Tl$_{4}$VBr$_{7}$ (C2/m) was studied in r2SCAN+U+rVV10, where its shortest V–Br bond length equals 2.53 Å and its shortest Tl–Br bond length equals 2.98 Å. LaAu$_{6}$Ga$_{4}$ (P$\bar{6}$m2) was studied in r2SCAN, where its shortest Au–Ga bond length equals 2.55 Å and its shortest La–Au bond length equals 3.33 Å. Within r2SCAN, AgPuF6 (R-3) is found to have a shortest Pu–F bond length of 2.08 Å and a shortest Ag–F bond length of 2.35 Å. Within r2SCAN, Fe$_{3}$GaN (Cmcm) is found to have a shortest Fe–N bond length of 1.96 Å and a shortest Fe–Ga bond length of 2.43 Å.